DFT results

At the r2SCAN+rVV10 level, the reaction Nb-O + CH3OH → Nb-OCH3 + H-O of one molecule with one Nb-O bond in amorphous Nb2O5 (at one 2.05 Å bond picked as typical, with the attacked Nb bonded to 7 O, and the leaving O to 2 Nb at an angle of 110° to the bond, in the product) (remark: a learned potential made the glass; other bonds change too; the attacked bond doesn't fully break) shows a distance of the departing oxygen atom from the attacked niobium atom of 2.13 Å, a distance between the attacked Nb and the O of the molecule of 2.36 Å, a d(O_molecule–H_transferred) of 2.75 Å and a d(O_leaving–H_transferred) of 0.99 Å.